PET-MAD-S 1.6 (machine-learned potential) gives 10H-ZnS (P63mc) (-1.6% biaxial strain in the (10-10) plane) an E$_{strain}$ of 4.127 meV atom⁻¹ and a direction-averaged in-plane stress σ$_{ip}$ (positive for tension) of -2.163 GPa.
MACE-MPA-0 (machine-learned potential) gives TiTaO$_4$ (I-4m2) (+1% uniaxial strain along [100]) an E$_{strain}$ of 0.136 meV atom⁻¹ and a uniaxial normal stress (compression negative) of 0.454 GPa.
SevenNet-0 (machine-learned potential) predicts that Co2AgCu (R3m) (+2% biaxial strain in the (0001) plane) has an E$_{strain}$ of 9.601 meV atom⁻¹ and a direction-averaged in-plane stress σ$_{ip}$ (positive for tension) of 5.467 GPa.
WC predicts that Cd2STe (P-4m2) (+1.5% biaxial strain in the (110) plane) has an E$_{strain}$ of 1.656 meV atom⁻¹ and a direction-averaged in-plane stress σ$_{ip}$ (positive for tension) of 0.571 GPa.